1. Ba2LuBiO6 (C2/m), neutral Ba vacancy, 30-atom cell, from the pure elements: PBEsol energy of formation 9.1 eV
2. cubic NiAuSb (110) surface (F-43m, #216), film thickness 10.6 Å: HISS+SOC (remark: doubtful) density of states within about 0.2 eV of the Fermi energy 0.441 states/eV per atom